First-principles data

crystal; space group; functional; wavenumber of the highest-lying longitudinal polar phonon [1/cm]
HgAsP; P3m1; r2SCAN and r2SCAN+rVV10; 429
SbAsO4; P2_1/m; r2SCAN and r2SCAN+rVV10; 944
K2CuVS4; Fddd; r2SCAN and r2SCAN+rVV10; 503
BaSr3S4; Cmmm; r2SCAN and r2SCAN+rVV10; 286
Ca2SiSe4; Pnma; r2SCAN and r2SCAN+rVV10; 462
paraelectric SbSI; Pnma; r2SCAN and r2SCAN+rVV10; 331
BaSc2F8; C2/m; DFT (r2SCAN); 546
BaGeSe2; Pmc21; r2SCAN and r2SCAN+rVV10; 271